Formula  Space group  Functional  Result
LiRhS2  P-3m1  r2SCAN + SOC  valence-band spin splitting 0.00 meV; valence-band spin-splitting constant 0.00 eV Å; spin splitting ΔCB 0.00 meV; coefficient α of the linear-in-k spin splitting in the conduction band 0.00 eV Å
N3 S1 Zr4  P63/mmc  r2SCAN  Zr 4d electron count per atom (filled states) 2.6; occupied Zr 4d band centre relative to EF -4.03 eV; N 2p electron count per atom (filled states) 4.1; occupied N 2p band centre relative to EF -5.48 eV; S 3p electron count per atom (filled states) 4.6; occupied S 3p band centre relative to EF -5.65 eV
Hf3MnIr2  Cmmm  r2SCAN  bare Drude plasma energy 4.69 eV; lowest principal unscreened plasma frequency 3.32 eV; lowest plasmon energy 16.33 eV; percentage of solar radiation absorbed by an opaque slab 46 %; luminous transmittance T_lum for a 10 nm thin film 19 %; width of the photon-energy range with hyperbolic dispersion 0.00 eV
Th3MoN6  Cmc21  r2SCAN shifted to the HSE06 gap  refractive index along the a axis at 589 nm 2.79; index of refraction for b-polarized light (589 nm) 2.80; index of refraction along c at a wavelength of 589 nm 2.88